HSE06 on r2SCAN geometries gives an In atom (bonded to 6 O; 4.00 Å from the defect) at an O vacancy holding one H (charge -1; as H on metal; the missing O was bonded to 2 Ga and 1 Zn; nearest metals Ga at 1.6 Å, Zn at 1.6 Å, Ga at 1.9 Å, Zn at 3.6 Å and Ga at 3.8 Å) in amorphous InGaZnO4 (remark: such values missed their lab check, which had only other elements; a learned potential made the glass; metals trap two of the electrons, and in HSE06 such forms are almost never as stable as charge +1; includes a lasting rearrangement of the glass) a quadrupole coupling C_Q of ¹¹⁵In of 161 MHz. r²SCAN gives an In atom (bonded to 5 O; to 6 O without the defect; 2.56 Å from the defect) at an O vacancy (charge 0; the missing O was bonded to 4 In; nearest metals In at 1.9 Å, In at 2.0 Å, In at 2.6 Å, In at 2.6 Å and In at 3.6 Å) in a-In–Ga–Zn–O with cation ratio In:Ga:Zn = 3:1:1 (remark: such values missed their lab check, which had only other elements; a learned potential made the glass) a quadrupole coupling C_Q of ¹¹⁵In of 227 MHz and a field-gradient asymmetry η of 0.39.